PdRbCsI₆ in F4̄3m | HSEsol | calculated band gap: 0.58 eV
FeCrCl2F4 in P42nm | r²SCAN+U | calculated band gap: 1.83 eV
AlCrO2 in R-3m | DFT-r2SCAN | calculated band gap: 0.00 eV
MoMnNaN₃ in Cc | DFT-HSE06 | calculated band gap: 1.99 eV
Hf₂Ba₃O₇ in I4/mmm, no spin | DFT-HSE06 | calculated band gap: 5.18 eV